{"compound": "orthorhombic zinc chloride", "method": "r2SCAN", "density ρ [g cm⁻³]": 2.92, "energy relative to competing phases [meV atom⁻¹]": -746, "cohesive energy (E_coh) [eV atom⁻¹]": 2.74, "expt.": "density 2.98 g/cm³ (δ, calculated from lattice parameters); ZnCl2 (phase not stated): cohesive energy 188.6 kcal/mol (298 K, atomization enthalpy)"}
{"compound": "Hf2N", "space_group": "P-3m1", "method": "r2SCAN", "density ρ [g cm⁻³]": 13.25, "energy relative to competing phases [meV atom⁻¹]": -2, "cohesive energy (E_coh) [eV atom⁻¹]": 7.20, "total DOS at the Fermi energy [per eV per atom]": 0.71}
{"compound": "AuGeAs", "space_group": "No. 198", "method": "r²SCAN+rVV10", "density ρ [g cm⁻³]": 9.84, "cohesive energy (E_coh) [eV atom⁻¹]": 3.66, "total DOS at the Fermi energy [per eV per atom]": 0.18}
{"compound": "CoAs₂ (cobalt diarsenide)", "space_group": "No. 14", "method": "r2SCAN", "density ρ [g cm⁻³]": 7.54, "energy relative to competing phases [meV atom⁻¹]": -24, "cohesive energy (E_coh) [eV atom⁻¹]": 3.77, "expt.": "density 7.479 g/cm³ (monoclinic, 300 K)"}
{"compound": "K2Li3Sb", "space_group": "P-3m1", "method": "r2SCAN", "density ρ [g cm⁻³]": 1.63, "energy relative to competing phases [meV atom⁻¹]": 57, "cohesive energy (E_coh) [eV atom⁻¹]": 1.93, "total DOS at the Fermi energy [per eV per atom]": 0.30}
{"compound": "TlSrPS4", "space_group": "Pnma", "method": "r²SCAN+rVV10", "density ρ [g cm⁻³]": 4.22, "energy relative to competing phases [meV atom⁻¹]": 10, "cohesive energy (E_coh) [eV atom⁻¹]": 3.97}
{"compound": "Hg₂SO₃F₂", "space_group": "No. 6", "method": "r²SCAN+D4", "density ρ [g cm⁻³]": 5.99, "energy relative to competing phases [meV atom⁻¹]": 24}
{"compound": "double perovskite Sr₂LuNbO₆", "method": "r2SCAN", "density ρ [g cm⁻³]": 6.50, "energy relative to competing phases [meV atom⁻¹]": -47, "cohesive energy (E_coh) [eV atom⁻¹]": 6.54}
{"compound": "Heusler LaAg₂In", "method": "r2SCAN", "density ρ [g cm⁻³]": 8.35, "energy relative to competing phases [meV atom⁻¹]": 16, "cohesive energy (E_coh) [eV atom⁻¹]": 3.42, "total DOS at the Fermi energy [per eV per atom]": 0.36}
{"compound": "YSnAs₂", "space_group": "No. 166", "method": "r²SCAN+rVV10", "density ρ [g cm⁻³]": 6.09, "energy relative to competing phases [meV atom⁻¹]": 196, "cohesive energy (E_coh) [eV atom⁻¹]": 4.25, "total DOS at the Fermi energy [per eV per atom]": 0.51}
{"compound": "In₂SbTe", "space_group": "No. 123", "method": "r²SCAN+rVV10", "density ρ [g cm⁻³]": 6.97, "energy relative to competing phases [meV atom⁻¹]": 67, "cohesive energy (E_coh) [eV atom⁻¹]": 2.90, "total DOS at the Fermi energy [per eV per atom]": 0.30}
{"compound": "Zn₂H₄C(CO₃)₂", "space_group": "No. 8", "method": "r2SCAN", "density ρ [g cm⁻³]": 3.00, "energy relative to competing phases [meV atom⁻¹]": 116, "cohesive energy (E_coh) [eV atom⁻¹]": 4.53}
{"compound": "RbZn2As2H", "space_group": "P3m1", "method": "r2SCAN", "density ρ [g cm⁻³]": 4.62}
{"compound": "KTaSiO₅", "space_group": "No. 44", "system": "no spin", "method": "r2SCAN", "density ρ [g cm⁻³]": 4.92, "cohesive energy (E_coh) [eV atom⁻¹]": 6.40}
{"compound": "LaOsGe₃", "space_group": "No. 107", "method": "r2SCAN", "density ρ [g cm⁻³]": 9.00, "cohesive energy (E_coh) [eV atom⁻¹]": 5.30, "total DOS at the Fermi energy [per eV per atom]": 0.384}
{"compound": "K₂Th₂P₃F", "space_group": "No. 160", "method": "r2SCAN", "density ρ [g cm⁻³]": 4.77, "cohesive energy (E_coh) [eV atom⁻¹]": 4.78}
{"compound": "NaBC₄O₈ (sodium bis(oxalato)borate)", "space_group": "No. 63", "method": "r2SCAN", "density ρ [g cm⁻³]": 2.15, "energy relative to competing phases [meV atom⁻¹]": 80, "cohesive energy (E_coh) [eV atom⁻¹]": 5.84}
{"compound": "HgPdS₂", "space_group": "No. 14", "method": "r²SCAN+rVV10", "density ρ [g cm⁻³]": 7.58, "energy relative to competing phases [meV atom⁻¹]": 8, "cohesive energy (E_coh) [eV atom⁻¹]": 3.18}
{"compound": "Pt₂CuIn", "space_group": "No. 139", "method": "r2SCAN", "density ρ [g cm⁻³]": 15.31, "energy relative to competing phases [meV atom⁻¹]": -13, "cohesive energy (E_coh) [eV atom⁻¹]": 4.85, "total DOS at the Fermi energy [per eV per atom]": 0.27}
{"compound": "LaSn", "space_group": "No. 63", "method": "r2SCAN", "density ρ [g cm⁻³]": 6.61, "total DOS at the Fermi energy [per eV per atom]": 0.73}
{"compound": "ThCoH₆", "space_group": "No. 166", "method": "r2SCAN", "density ρ [g cm⁻³]": 7.35, "energy relative to competing phases [meV atom⁻¹]": 73, "cohesive energy (E_coh) [eV atom⁻¹]": 3.42, "total DOS at the Fermi energy [per eV per atom]": 0.15}
{"compound": "K₄HfWP₄", "space_group": "No. 23", "method": "r²SCAN+rVV10", "density ρ [g cm⁻³]": 3.63, "cohesive energy (E_coh) [eV atom⁻¹]": 3.89}
{"compound": "ZrBe₂H₂", "space_group": "No. 191", "method": "r2SCAN", "density ρ [g cm⁻³]": 4.43, "total DOS at the Fermi energy [per eV per atom]": 0.07}
{"compound": "CaInSe2", "space_group": "P4/nmm", "method": "r²SCAN+rVV10", "density ρ [g cm⁻³]": 5.09, "energy relative to competing phases [meV atom⁻¹]": 77, "cohesive energy (E_coh) [eV atom⁻¹]": 3.98, "total DOS at the Fermi energy [per eV per atom]": 0.18}